{"compound": "a-SiO2 slab with 4.1 surface OH per nm²", "system": "(1-ethyl-1,4-cyclohexadiene)(ethylbenzene)ruthenium adsorbed on a full inhibitor layer of butylphosphonic acid (bound by BuPO3H2 + OH* → PC4H10O3* + H2O; 3.4 per nm²), 1.45 nm² cell, gas at 10 Pa", "method": "transition-state theory on optB88-vdW//r²SCAN+rVV10", "remark": "not checked against measurements; one patch of a glass that a learned potential made; the slab has a lower form; with estimated vibrations", "log10 of the equilibrium fractional coverage by the intact molecule, ignoring reactions (250 °C)": -5.3}